Q: What does r2SCAN meta-GGA give for FrLi₂As (Pmmn)?
A: The formation energy from the elements is -0.69 eV atom⁻¹.

Task: estimate the DFT (PBEsol) result for CrCo4 (I4/m) (remark: doubtful).
Answer: V/N 10.3 Å^3/atom

Q: What does rev-vdW-DF2 give for ZrOsAs (P-62m) (remark: doubtful: it includes the strain energy of another functional's geometry)?
A: The formation energy from the elements is -0.56 eV atom⁻¹.

Task: estimate the mBEEF result for the (10-11) surface of La4ZnAl2 (R-3m) (4.5 Å film) (remark: doubtful: it includes the strain energy of another functional's geometry).
Answer: surface energy 0.86 J m⁻²

Q: What does DFT-LDA give for the point defect V_Ga⁰ in Sc₄Rh₂PtGa (R3̄m) (supercell of 32 atoms)?
A: The N(E) within ~0.4 eV of EF is 0.596 states/eV per atom.

Q: What does rVV10 give for the point defect P_Te (6-fold site) in As₂Te₃ (P1̄) (1 out of 21)?
A: The a is 4.183 angstrom, the unit cell dimension b is 4.113 angstrom, the cell parameter along the c axis is 10.09 angstrom, the average distance from the dopant site to its 6 nearest neighbors is 2.892 angstrom and the change in average atomic volume is -0.943 %.

Task: estimate the r2SCAN meta-GGA result for a (010)-oriented In₄AsSb₃ surface (C2/m) (8.3 Å thick film).
Answer: N(E) within ~0.2 eV of EF 0.500 states/eV per atom

Task: estimate the HSE06 hybrid DFT result for the point defect Hf_Sc (site 3 of 3) in Sc₂Se₃ (R3̄) (1 out of 16).
Answer: computed largest Eg near the Fermi energy 1.121 eV, computed E_gap (HOMO-LUMO) 0.542 eV and maximum local spin moment 0.277 μB
In the lab, undoped Sc2Se3 (Fddd) shows a band gap of 2.13 eV.

Q: What does r²SCAN+D3(BJ)+SOC give for a (112̄0)-oriented HfZrPd₄In₂ surface (P6̄m2) (11.2 Å thick film)?
A: The computed band gap is 0.00 eV.

Task: estimate the DFT-LDA result for the point defect Se_Sb in NaHgPbSb (F4̄3m) (1 out of 8) (remark: doubtful: it includes the strain energy of another functional's geometry).
Answer: ΔE_sub -0.54 eV

Q: What does r2SCAN meta-GGA give for Mn substituting for Fe in Ba2FeTaO6 (Fm-3m) (1 in 4) (remark: not the ground state)?
A: The ΔE_sub is -0.89 eV.

Q: What does BEEF-vdW give for a (100)-oriented DyCuAs₂ surface (P4/nmm) (3.9 Å thick film)?
A: The spin polarization ratio near the Fermi energy is -66.16 % and the maximum local spin moment is 4.447 μB.

Q: What does r2SCAN meta-GGA give for Sc6RhTe2 (P31m)?
A: The a is 7.768 angstrom and the cell parameter along the c axis is 3.796 angstrom.

Task: estimate the HSE12s result for the (100) surface of MgCd4S3Te2 (I-4m2) (4.3 Å film).
Answer: computed band gap 2.41 eV

Q: What does DFT (PBEsol) give for a (110)-oriented Hf₃Cu surface (P4/mmm) (6.6 Å thick film)?
A: The E_vac − EF is 3.98 eV.

Q: What does N12 give for CoIrCu₄In₆ (C2/m) (remark: doubtful: it includes the strain energy of another functional's geometry)?
A: The formation energy from the elements is 0.00 eV atom⁻¹.